DFT results

Within r2SCAN meta-GGA, CuYBaO3 (Cmce, No. 64) is found to have a volume of 17 Å³/atom.
Within r2SCAN meta-GGA, Nb5ZrC5 (C2/m, No. 12) is found to have a volume of 12 Å³/atom.